The (101) face of As2 Ba1 Cu2 in I4/mmm, #139 (3.9-Å-thick slab) was studied in optB88-vdW, where its electron work function equals 4.56 eV.
A film, in (111) orientation, of Hf1 Ir3 (about 9 Å thick, with zirconium in place of the outermost hafnium) was studied in PBEsol, where its electron work function equals 4.87 eV.
Within PBE, the (010) face of C2 Ge5 Si3 in Cm, #8 (5.5-Å-thick slab) is found to have an electron work function of 4.58 eV.
A nanosheet of Br4 Cl4 Ta3 was studied in PBEsol (remark: doubtful), where its electron work function equals 4.07 eV.
A film, in (111) orientation, of W (film thickness ~7 Å) was studied in revPBE, where its electron work function equals 4.14 eV.
The (110) face of Al2 Os1 Rh1 in Fm-3m, #225 (16.9-Å-thick slab) was studied in r2SCAN+SOC, where its electron work function equals 4.86 eV.
Within PBE, the (110) face of CsCl-type CoFe (12.1-Å-thick slab) is found to have an electron work function of 4.84 eV.
The (10-10) surface of RuNi in R-3m (6.0 Å film) was studied in r²SCAN, where its electron work function equals 4.78 eV.